Q: What does CCSD(T)//PBE0-D3(BJ) give for the gas-phase reaction SbI → Sb + I?
A: The bond dissociation enthalpy at 298 K is 190.1 kJ/mol.

Task: estimate the r2SCAN-D4//PBE0-D3(BJ) result for the gas-phase reaction GeHF3 → GeHF2 + F.
Answer: bond dissociation enthalpy at 298 K 523.9 kJ/mol

Q: What does CCSD(T)//PBE0-D3(BJ) give for the gas-phase reaction BiMe2(CF3) → BiMe2 + CF3 (remark: not checked against measurements)?
A: The bond dissociation enthalpy at 298 K is 225.0 kJ/mol.

Q: What does CCSD(T)//PBE0-D3(BJ) give for the gas-phase reaction GaH2(SiH3) → GaH2 + SiH3 (remark: not checked against measurements)?
A: The bond dissociation enthalpy at 298 K is 289.8 kJ/mol.

Task: estimate the ωB97M-V//PBE0-D3(BJ) result for the gas-phase reaction SnH2F2 → SnH2F + F.
Answer: bond dissociation enthalpy at 298 K 492.1 kJ/mol, Gibbs energy of reaction at 298 K and 1 bar 450 kJ/mol, Gibbs energy of reaction at 500 K and 1 bar 421 kJ/mol and Gibbs energy of reaction at 700 K and 1 bar 392 kJ/mol

Task: estimate the ωB97M(2)//PBE0-D3(BJ) result for the gas-phase reaction Fe(nacnac)2 → Fe(nacnac) + nacnac (nacnac: N,N'-dimethyl-2,4-pentanediiminato) (remark: not checked against measurements; a ground state's spin is unsure).
Answer: bond dissociation enthalpy at 298 K 436.9 kJ/mol

Q: What does r2SCAN-D4//PBE0-D3(BJ) give for the gas-phase reaction NbCl5(NH2Me) → NbCl5 + MeNH2 (remark: not checked against measurements)?
A: The bond dissociation enthalpy at 298 K is 115.0 kJ/mol.

Q: What does r2SCAN-D4//PBE0-D3(BJ) give for the gas-phase reaction RuCp(allyl)(CO) → Ru(allyl)(CO) + Cp (remark: not checked against measurements)?
A: The bond dissociation enthalpy at 298 K is 410.5 kJ/mol.

Q: What does ωB97M-V//PBE0-D3(BJ) give for the gas-phase reaction Nb(NtBu)(OiPr)3 → Nb(NtBu)(OiPr)2 + OiPr (remark: not checked against measurements)?
A: The bond dissociation enthalpy at 298 K is 451.0 kJ/mol, the Gibbs energy of reaction at 298 K and 1 bar is 384 kJ/mol, the Gibbs energy of reaction at 500 K and 1 bar is 336 kJ/mol and the Gibbs energy of reaction at 700 K and 1 bar is 290 kJ/mol.

Q: What does ωB97M-V//PBE0-D3(BJ) give for the gas-phase reaction PMe2(SiMe3) → PMe2 + SiMe3?
A: The bond dissociation enthalpy at 298 K is 305.8 kJ/mol, the Gibbs energy of reaction at 298 K and 1 bar is 253 kJ/mol, the Gibbs energy of reaction at 500 K and 1 bar is 216 kJ/mol and the Gibbs energy of reaction at 700 K and 1 bar is 180 kJ/mol.

Task: estimate the ωB97M(2)//PBE0-D3(BJ) result for the gas-phase reaction CI3 → CI2 + I.
Answer: bond dissociation enthalpy at 298 K 192.2 kJ/mol

Q: What does PBE0-D3(BJ) give for the gas-phase reaction GeH3(OtBu) → GeH3 + OtBu (remark: not checked against measurements)?
A: The bond dissociation enthalpy at 298 K is 345.6 kJ/mol and the reaction entropy at 298 K and 1 bar is 165 J/(mol K).

Q: What does PBE0-D3(BJ) give for the gas-phase reaction GeMeCl3 → GeCl3 + Me?
A: The bond dissociation enthalpy at 298 K is 319.6 kJ/mol and the reaction entropy at 298 K and 1 bar is 163 J/(mol K).

Q: What does CCSD(T)//PBE0-D3(BJ) give for the gas-phase reaction Ru(CO)4(thf) → Ru(CO)4 + THF (thf: tetrahydrofuran)?
A: The bond dissociation enthalpy at 298 K is 62.9 kJ/mol.

Q: What does PBE0-D3(BJ) give for the gas-phase reaction AlMe2Et → AlMeEt + Me (remark: not checked against measurements)?
A: The bond dissociation enthalpy at 298 K is 331.1 kJ/mol and the reaction entropy at 298 K and 1 bar is 137 J/(mol K).

Task: estimate the r2SCAN-D4//PBE0-D3(BJ) result for the gas-phase reaction InBr3(CO) → InBr3 + CO (remark: this method missed its lab check).
Answer: bond dissociation enthalpy at 298 K 29.6 kJ/mol

Q: What does ωB97M(2)//PBE0-D3(BJ) give for the gas-phase reaction Cu(acac)(PMe3) → Cu(acac) + PMe3 (acac: acetylacetonato) (remark: this method missed its lab check)?
A: The bond dissociation enthalpy at 298 K is 187.1 kJ/mol.

Task: estimate the ωB97M(2)//PBE0-D3(BJ) result for the gas-phase reaction Al(tBu)Cl2 → AlCl2 + tBu (remark: not checked against measurements).
Answer: bond dissociation enthalpy at 298 K 301.0 kJ/mol

Q: What does ωB97M-V//PBE0-D3(BJ) give for the gas-phase reaction ReO3Me → ReO2Me + O (remark: not checked against measurements; a ground state's spin is unsure)?
A: The bond dissociation enthalpy at 298 K is 615.5 kJ/mol, the Gibbs energy of reaction at 298 K and 1 bar is 569 kJ/mol, the Gibbs energy of reaction at 500 K and 1 bar is 538 kJ/mol and the Gibbs energy of reaction at 700 K and 1 bar is 506 kJ/mol.

Q: What does PBE0-D3(BJ) give for the gas-phase reaction MoO(OH)4 → MoO(OH)3 + OH (remark: not checked against measurements)?
A: The bond dissociation enthalpy at 298 K is 290.1 kJ/mol and the reaction entropy at 298 K and 1 bar is 166 J/(mol K).

Task: estimate the ωB97M-V//PBE0-D3(BJ) result for the gas-phase reaction IrCl(CO)2 → IrCl(CO) + CO (remark: not checked against measurements; unsure, as CCSD(T) disagrees; spin-orbit coupling is treated only roughly).
Answer: bond dissociation enthalpy at 298 K 223.8 kJ/mol, Gibbs energy of reaction at 298 K and 1 bar 179 kJ/mol, Gibbs energy of reaction at 500 K and 1 bar 148 kJ/mol and Gibbs energy of reaction at 700 K and 1 bar 118 kJ/mol

Task: estimate the ωB97M-V//PBE0-D3(BJ) result for the gas-phase reaction W(CO)5(PH3) → W(CO)5 + PH3 (remark: this method missed its lab check).
Answer: bond dissociation enthalpy at 298 K 161.8 kJ/mol, Gibbs energy of reaction at 298 K and 1 bar 116 kJ/mol, Gibbs energy of reaction at 500 K and 1 bar 82 kJ/mol and Gibbs energy of reaction at 700 K and 1 bar 49 kJ/mol

Task: estimate the ωB97M-V//PBE0-D3(BJ) result for the gas-phase reaction B(allyl)Me2 → BMe2 + allyl (remark: not checked against measurements).
Answer: bond dissociation enthalpy at 298 K 370.7 kJ/mol, Gibbs energy of reaction at 298 K and 1 bar 320 kJ/mol, Gibbs energy of reaction at 500 K and 1 bar 284 kJ/mol and Gibbs energy of reaction at 700 K and 1 bar 247 kJ/mol

Task: estimate the r2SCAN-D4//PBE0-D3(BJ) result for the gas-phase reaction ZrCl2 → ZrCl + Cl (remark: not checked against measurements; a ground state's spin is unsure; spin-orbit coupling is treated only roughly).
Answer: bond dissociation enthalpy at 298 K 513.6 kJ/mol

Task: estimate the PBE0-D3(BJ) result for the gas-phase reaction BH3(AsH3) → BH3 + AsH3 (remark: this method missed its lab check).
Answer: bond dissociation enthalpy at 298 K 84.1 kJ/mol and reaction entropy at 298 K and 1 bar 136 J/(mol K)

Q: What does r2SCAN-D4//PBE0-D3(BJ) give for the gas-phase reaction SiMe3(NH2) → SiMe3 + NH2 (remark: not checked against measurements)?
A: The bond dissociation enthalpy at 298 K is 425.0 kJ/mol.

Q: What does ωB97M-V//PBE0-D3(BJ) give for the gas-phase reaction AlH2(nPr) → AlH2 + nPr (remark: not checked against measurements)?
A: The bond dissociation enthalpy at 298 K is 331.9 kJ/mol, the Gibbs energy of reaction at 298 K and 1 bar is 283 kJ/mol, the Gibbs energy of reaction at 500 K and 1 bar is 249 kJ/mol and the Gibbs energy of reaction at 700 K and 1 bar is 216 kJ/mol.

Q: What does PBE0-D3(BJ) give for the gas-phase reaction VO(NEt2)3 → VO(NEt2)2 + NEt2 (remark: not checked against measurements)?
A: The bond dissociation enthalpy at 298 K is 270.0 kJ/mol and the reaction entropy at 298 K and 1 bar is 218 J/(mol K).

Task: estimate the ωB97M-V//PBE0-D3(BJ) result for the gas-phase reaction HfMe3 → HfMe2 + Me (remark: not checked against measurements).
Answer: bond dissociation enthalpy at 298 K 300.6 kJ/mol, Gibbs energy of reaction at 298 K and 1 bar 260 kJ/mol, Gibbs energy of reaction at 500 K and 1 bar 231 kJ/mol and Gibbs energy of reaction at 700 K and 1 bar 203 kJ/mol

Q: What does r2SCAN-D4//PBE0-D3(BJ) give for the gas-phase reaction Ru(dmae)2 → Ru(dmae) + dmae (dmae: 2-dimethylaminoethoxo) (remark: not checked against measurements; a ground state's spin is unsure)?
A: The bond dissociation enthalpy at 298 K is 472.4 kJ/mol.

Task: estimate the ωB97M-V//PBE0-D3(BJ) result for the gas-phase reaction AlEt3(py) → AlEt3 + pyridine (py: pyridine) (remark: this method missed its lab check).
Answer: bond dissociation enthalpy at 298 K 113.2 kJ/mol, Gibbs energy of reaction at 298 K and 1 bar 64 kJ/mol, Gibbs energy of reaction at 500 K and 1 bar 29 kJ/mol and Gibbs energy of reaction at 700 K and 1 bar -5 kJ/mol

Q: What does r2SCAN-D4//PBE0-D3(BJ) give for the gas-phase reaction HfI4 → HfI3 + I (remark: not checked against measurements)?
A: The bond dissociation enthalpy at 298 K is 349.9 kJ/mol.